DFT results

Task: estimate the r2SCAN+rVV10 result for tetragonal SnO2(100) with a tetragonal ZrO2(001) overlayer.
Answer: ideal work of separation 1.95 J/m2, closest atomic contact across the interface 2.00 angstrom and potential step due to the interface dipole -0.648 eV

Task: estimate the r2SCAN+rVV10 result for cubic HfO2(111) with an orthorhombic ZnGeN2(100) overlayer, coincidence cell 2.
Answer: ideal work of separation 1.69 J/m2, closest atomic contact across the interface 1.78 angstrom and potential step due to the interface dipole 0.605 eV

Q: What does r2SCAN+rVV10 give for cubic NaCl(100) with a δ-NbN(100) overlayer (remark: this method failed a lab check: work of separation)?
A: The ideal work of separation is 0.433 J/m2.

Q: What does r2SCAN+rVV10 give for cubic ZnFe2O4(100) with a TaN(10-10) [P-6m2] overlayer (remark: this method failed a lab check: work of separation)?
A: The ideal work of separation is 2.11 J/m2.

Task: estimate the r2SCAN+rVV10 result for rhombohedral Al2O3(01-12) with a ferroelectric orthorhombic ZrO2(110) overlayer.
Answer: ideal work of separation 2.00 J/m2, closest atomic contact across the interface 1.81 angstrom and potential step due to the interface dipole -0.272 eV

Q: What does r2SCAN+rVV10 give for orthorhombic Sb2S3(100) with a cubic CaS(100) overlayer?
A: The ideal work of separation is 0.278 J/m2, the closest atomic contact across the interface is 3.08 angstrom and the potential step due to the interface dipole is -0.0620 eV.

Task: estimate the r2SCAN+rVV10 result for P63/mmc Sc2O2S(0001) on P-3m1 Mg3Nb6O11(0001).
Answer: ideal work of separation 0.994 J/m2, closest atomic contact across the interface 1.88 angstrom and potential step due to the interface dipole -0.341 eV

Q: What does r2SCAN+rVV10 give for cubic Pd3Sn(111) with a fcc Ag(111) overlayer?
A: The ideal work of separation is 2.58 J/m2, the closest atomic contact across the interface is 2.84 angstrom and the interfacial contact potential is -0.118 eV.

Task: estimate the r2SCAN+rVV10 result for rhombohedral Y6WO12(01-12) with a tetragonal LuVO4(110) overlayer.
Answer: ideal work of separation 2.03 J/m2, closest atomic contact across the interface 2.11 angstrom and potential step due to the interface dipole 2.82 eV

Task: estimate the r2SCAN+rVV10 result for hexagonal MoSe2(0001) with a rhombohedral MgB9N(0001) overlayer.
Answer: ideal work of separation 0.581 J/m2, closest atomic contact across the interface 2.22 angstrom and potential step due to the interface dipole -0.158 eV

Q: What does r2SCAN+rVV10 give for the ZrGeTe4 homobilayer (remark: this method failed a lab check: work of separation)?
A: The W_sep is 0.356 J/m2.

Q: What does r2SCAN+rVV10 give for hexagonal Mg(10-10) with a cubic Nb3Al2C(100) overlayer?
A: The ideal work of separation is 2.41 J/m2, the closest atomic contact across the interface is 2.15 angstrom and the interfacial contact potential is 0.393 eV.